First-principles data

DFT-r2SCAN gives an O atom (bonded to 3 In; 3.06 Å from the defect) at interstitial H (charge +1; as a hydroxyl; nearest metals Ga at 2.3 Å, In at 2.7 Å, In at 2.7 Å, In at 2.9 Å and In at 2.9 Å) in amorphous In-Ga-Zn oxide (In:Ga:Zn = 3:1:2) (remark: such values missed their lab check; a learned potential made the glass; includes a lasting rearrangement of the glass) a quadrupole coupling C_Q of ¹⁷O of 3.04 MHz and a field-gradient asymmetry η of 0.76.
DFT-r2SCAN gives an O atom (bonded to 3 Ga and 1 Zn; to 3 Ga without the defect; 3.06 Å from the defect) at an O vacancy holding two H (charge 0; as two H on metals; the missing O was bonded to 2 Ga and 1 Zn; nearest metals Ga at 1.8 Å, Ga at 1.9 Å, Zn at 2.4 Å, Zn at 2.6 Å and Ga at 3.4 Å) in amorphous Ga-Zn oxide (Ga:Zn = 1:1) (remark: such values missed their lab check; a learned potential made the glass; includes a lasting rearrangement of the glass; the sign means little, as η is near 1) a quadrupole coupling C_Q of ¹⁷O of 2.23 MHz and a field-gradient asymmetry η of 0.91.
DFT-r2SCAN predicts that an O atom (bonded to 2 In, 1 Ga and 1 Zn; to 1 In, 1 Ga and 2 Zn without the defect; 3.95 Å from the defect) at interstitial H (charge +1; as a hydroxyl; nearest metals Zn at 2.3 Å, In at 2.6 Å, Ga at 2.8 Å, Zn at 2.9 Å and Ga at 2.9 Å) in amorphous In-Ga-Zn oxide (In:Ga:Zn = 1:3:2) (remark: such values missed their lab check; a learned potential made the glass; includes a lasting rearrangement of the glass) has a quadrupole coupling C_Q of ¹⁷O of 3.20 MHz and a field-gradient asymmetry η of 0.22.
LAK on r²SCAN geometries gives an O atom (bonded to 1 In and 2 Ga at 1.83 to 2.14 Å) (the higher in coupling of 2 such) in In-Ga-Zn oxide (amorphous, 1:2:1 metal atomic ratio) (non-defective cell, melt-quench realization 6) (remark: such values missed their lab check; a learned potential made the glass) a quadrupole coupling C_Q of ¹⁷O of 4.42 MHz.
DFT-r2SCAN gives an O atom (bonded to 1 In, 1 Ga and 2 Zn; to 1 In, 1 Ga and 1 Zn without the defect; 3.18 Å from the defect) at interstitial H (charge +1; as a hydroxyl; nearest metals Ga at 2.4 Å, In at 2.6 Å, In at 2.7 Å, Zn at 2.8 Å and In at 3.0 Å) in amorphous In-Ga-Zn oxide (In:Ga:Zn = 3:1:1) (remark: such values missed their lab check; a learned potential made the glass) a quadrupole coupling C_Q of ¹⁷O of -3.92 MHz and a field-gradient asymmetry η of 0.59.
HSE06 on r²SCAN geometries predicts that an O atom (bonded to 1 In and 2 Ga; to 3 Ga without the defect; 3.14 Å from the defect) at an O vacancy holding one H (charge +1; as H on metal; the missing O was bonded to 1 In and 2 Ga; nearest metals Ga at 1.8 Å, In at 2.3 Å, Ga at 3.0 Å, Ga at 3.6 Å and Ga at 3.7 Å) in amorphous In-Ga-O with In:Ga = 1:5 (remark: such values missed their lab check; a learned potential made the glass; includes a lasting rearrangement of the glass; the sign means little, as η is near 1) has a quadrupole coupling C_Q of ¹⁷O of 4.64 MHz.
HSE06 on r²SCAN geometries predicts that an O atom (bonded to 1 In, 1 Ga and 1 Zn; 3.13 Å from the defect) at an O vacancy with one H 3.4 Å away (charge -1; as H on metal; the missing O was bonded to 3 In and 1 Zn; the metals nearest to the vacant site are Ga at 1.6 Å, In at 1.7 Å, In at 2.4 Å, Zn at 3.0 Å and In at 3.6 Å) in In-Ga-Zn oxide (amorphous, 2:1:1 metal atomic ratio) (remark: such values missed their lab check; a learned potential made the glass; metals trap two of the electrons, and in HSE06 such forms are almost never as stable as charge +1) has a quadrupole coupling C_Q of ¹⁷O of 4.83 MHz.
LAK on r²SCAN geometries gives an O atom (bonded to 2 Ga and 1 Zn; 2.83 Å from the defect) at interstitial H (charge -1; as H on metal; nearest metals Ga at 1.6 Å, Ga at 2.7 Å, Zn at 2.8 Å, Zn at 3.0 Å and Ga at 3.0 Å) in amorphous Ga-Zn-O with Ga:Zn = 2:1 (remark: such values missed their lab check; a learned potential made the glass; usually not the lowest form at this charge; includes a lasting rearrangement of the glass) a quadrupole coupling C_Q of ¹⁷O of 3.31 MHz.
DFT-r2SCAN predicts that an O atom (bonded to 2 In and 2 Zn; 3.00 Å from the defect) at interstitial H (charge -1; as a hydroxyl; nearest metals In at 2.7 Å, In at 2.8 Å, Zn at 2.9 Å, In at 3.2 Å and In at 3.3 Å) in In-Ga-Zn oxide (amorphous, 10:1:1 metal atomic ratio) (remark: such values missed their lab check; a learned potential made the glass; it may ionize in a larger cell; metals trap two of the electrons, and in HSE06 such forms are almost never as stable as charge +1) has a quadrupole coupling C_Q of ¹⁷O of 1.67 MHz and a field-gradient asymmetry η of 0.10.
HSE06 on r²SCAN geometries gives an O atom (bonded to 2 In and 2 Zn; 3.84 Å from the defect) at an O vacancy (charge +2; the missing O was bonded to 2 In and 2 Zn; nearest metals Zn at 2.1 Å, In at 2.2 Å, In at 2.3 Å, Zn at 2.4 Å and Zn at 3.2 Å) in In-Ga-Zn oxide (amorphous, 5:1:6 metal atomic ratio) (remark: such values missed their lab check; a learned potential made the glass) a quadrupole coupling C_Q of ¹⁷O of 3.02 MHz.
LAK on r²SCAN geometries gives an O atom (bonded to 3 In and 1 Zn at 2.07 to 2.20 Å) in amorphous In-Zn oxide (In:Zn = 5:1) (defect-free, quenched sample 3) (remark: such values missed their lab check; a learned potential made the glass) a quadrupole coupling C_Q of ¹⁷O of 2.50 MHz.
LAK on r²SCAN geometries predicts that an O atom (bonded to 1 In, 1 Ga and 1 Zn; 2.53 Å from the defect) at an O vacancy holding one H (charge -1; as H on metal; the missing O was bonded to 1 In, 1 Ga and 1 Zn; nearest metals Ga at 1.7 Å, Zn at 1.7 Å, In at 2.4 Å, Ga at 2.6 Å and In at 2.9 Å) in non-crystalline InGaZnO4 (remark: such values missed their lab check; a learned potential made the glass; it may ionize in a larger cell; metals trap two of the electrons, and in HSE06 such forms are almost never as stable as charge +1) has a quadrupole coupling C_Q of ¹⁷O of 4.39 MHz.
DFT-r2SCAN predicts that an O atom (bonded to 3 In; 2.68 Å from the defect) at an O vacancy (charge +2; the missing O was bonded to 2 In and 2 Zn; nearest metals In at 2.1 Å, Zn at 2.4 Å, In at 2.6 Å, Zn at 2.8 Å and Zn at 2.8 Å) in In-Ga-Zn oxide (amorphous, 5:1:3 metal atomic ratio) (remark: such values missed their lab check; a learned potential made the glass; includes a lasting rearrangement of the glass) has a quadrupole coupling C_Q of ¹⁷O of 4.73 MHz and a field-gradient asymmetry η of 0.17.
r²SCAN with semicore states predicts that an O atom (bonded to 2 In and 2 Zn at 1.98 to 2.18 Å) in In-Ga-Zn oxide (amorphous, 1:1:2 metal atomic ratio) (non-defective cell, melt-quench realization 8) (remark: such values missed their lab check; a learned potential made the glass) has a quadrupole coupling C_Q of ¹⁷O of -2.46 MHz.
LAK on r²SCAN geometries predicts that an O atom (bonded to 4 Zn at 1.92 to 2.03 Å) in amorphous Ga-Zn oxide (Ga:Zn = 1:5) (defect-free, quenched sample 3) (remark: such values missed their lab check; a learned potential made the glass) has a quadrupole coupling C_Q of ¹⁷O of 1.60 MHz.
LAK on r²SCAN geometries predicts that an O atom (bonded to 3 Ga at 1.84 to 1.96 Å) in amorphous Ga-Zn-O with Ga:Zn = 5:1 (non-defective cell, melt-quench realization 8) (remark: such values missed their lab check; a learned potential made the glass) has a quadrupole coupling C_Q of ¹⁷O of 4.47 MHz.